{"formula": "trigonal ordered AlAs0.5Sb0.5", "sg": "P3m1", "xc": "PET-OMAD-S (machine-learned potential)", "E_f [eV per atom]": -0.2}
{"formula": "orthorhombic RbCsSiBrI5(010)", "sg": "Imm2", "case": "d_slab = 15.9 Å", "xc": "LDA", "remark": "doubtful: it includes the strain energy of another functional's geometry", "specific surface energy [J/m^2]": 0.1}
{"formula": "InGaAl10N6P6", "sg": "P1", "xc": "LDA", "cell volume per atom [Å³ per atom]": 15}
{"formula": "hexagonal BiIn", "sg": "P63/mmc", "xc": "LDA", "electronic DOS in a window of about ±0.4 eV centered on the Fermi energy [states/eV per atom]": 0.627}
{"formula": "orthorhombic Pb2Cd2CuAu(110)", "sg": "F222", "case": "d_slab = 9.5 Å", "xc": "revPBE+D3(BJ)", "E_vac − E_F [eV]": 3.9}
{"formula": "TaW", "sg": "Cmmm", "xc": "GGA-PBE", "E_f [eV per atom]": -0.1}
{"formula": "α-cristobalite SiO2", "sg": "P41212", "case": "(001) surface, 12.4 Å film", "xc": "GGA-PBEsol", "calculated VBM–CBM gap [eV]": 3.7, "observed": "bulk SiO2 (phase not stated): band gap = 9.1 eV (298 K)"}
{"formula": "Al2AsBi", "sg": "P3m1", "case": "(11-20) surface, 6.4 Å film", "xc": "GGA-PBEsol", "specific surface energy [J/m^2]": 0.5}